First-principles data

| compound | system | functional | mean Si-C bond length [Å] | intermolecular d_min(H···H) [Å] | closest approach of carbon and hydrogen atoms in different molecules [Å] | intermolecular d_min(C···C) [Å] |
|---|---|---|---|---|---|---|
| solid C13H36Si4 (SMILES C[Si](C)(C)C([Si](C)(C)C)([Si](C)(C)C)[Si](C)(C)C) | molecular crystal, space group P213, 4 formula units per primitive cell | rev-vdW-DF2 | 1.899 | 2.34 | 2.92 | 3.92 |